DFT results

Q: What does r²SCAN+rVV10 give for the (100) surface plane of orthorhombic RhCuGa2 [#67]?
A: The surface energy per unit area is 1.71 J/m2.

Task: estimate the r2SCAN meta-GGA result for the (20-21) surface plane of hexagonal WRu7 [#187].
Answer: surface energy per unit area 3.18 J/m2